formula	symmetry	method	BSE binding energy of the lowest singlet exciton [eV]	energy of the first bright exciton relative to the lowest singlet exciton [meV]	energy spacing from the lowest singlet exciton (S1) to the first nondark one [meV]	total oscillator strength density of the lowest-lying bright exciton [per nm³]	oscillator strength f of the lowest-energy bright exciton, maximized over light polarization [per nm³]	energy of the lowest singlet exciton relative to the lowest triplet [meV]
NaHF2	R-3m	the Bethe-Salpeter equation (on r2SCAN's bands)	2.411	147	147	3.02	9.1	264.3